## cubic antiperovskite AuCa3N
r2SCAN meta-GGA results
plasma frequency: 3.50 eV
rms Fermi velocity: 4.66 ×10⁵ m/s
resistivity times mean free path: 20.7 ×10⁻¹⁶ Ω m²

## BrHgRb2 (Cmcm)
r2SCAN+rVV10 results
field gradient Vzz (Br): -1.32 ×10²¹ V/m²
field gradient's asymmetry (Br): 0.12
quadrupole coupling size (Br): 9.85 MHz
highest NQR line (Br): 4.94 MHz

## LaMg2 (P6_3/mmc)
r2SCAN meta-GGA results
remark: metallic, and in good metals electrons carry most of the heat
electronic thermal conductivity by Wiedemann Franz at 300 K: 4.8 W/(m K)
bulk over shear modulus: 2.11
longitudinal sound speed: 4.03 km/s
transverse sound speed: 2.17 km/s
mean sound speed: 2.43 km/s
Debye temperature: 237 K
minimum lattice thermal conductivity: 0.50 W/(m K)

## As3Sn (R-3m)
r2SCAN meta-GGA results
interband ε2 (3 eV): 19
interband ε2 (5 eV): 9.3

## Ba3NaSi23 (Pm-3n)
r2SCAN meta-GGA results
interband ε2 (0.5 eV): 89
interband ε2 (0.75 eV): 39
interband ε2 (1 eV): 23
interband ε2 (1.25 eV): 12
interband ε2 (1.5 eV): 10
interband ε2 (2 eV): 5.3

## GaLaRu (C2/m)
r2SCAN meta-GGA results
interband ε2 (0.5 eV): 63
interband ε2 (0.75 eV): 40
interband ε2 (1 eV): 28
interband ε2 (1.25 eV): 24
interband ε2 (1.5 eV): 21
interband ε2 (2 eV): 19

## Y3Ge5 (P-62c)
r2SCAN meta-GGA results
shear modulus: 56.9 GPa
Young's modulus: 139 GPa
Poisson ratio: 0.22
density: 6.09 g/cm³
hydrostatic bulk modulus: 81.8 GPa
universal anisotropy index: 0.06

## MgPd2Sb2 (Pmmn)
r2SCAN meta-GGA results
colour CIELAB (L*): 77
colour CIELAB (a*): 1
colour CIELAB (b*): 6
colour CIELAB (C*): 6

## BiSb7 (Pm)
r2SCAN+rVV10 results
electrons per atom (filled shells, Sb 5p): 3.2
band centre from the Fermi level (filled shells, Sb 5p): -3.39 eV

## Au2Bi2KNa3 (Pm)
r2SCAN+rVV10 results
volume: 28.1 Å³/atom

## AlCrSi (Fdd2)
r2SCAN meta-GGA results
magnetisation: 0.31 T
spin polarisation at Fermi level: -100 %

## Al2BaGe2O8 (P2_1/c)
r2SCAN meta-GGA results
electron density of states mass: 0.46 m_e
effective density of conduction states at 300 K: 7.7e+18 per cm³
distance to the next conduction band: 1.53 eV
hole mass: 18 m_e
hole density of states mass: 15 m_e
effective density of valence states at 300 K: 1.5e+21 per cm³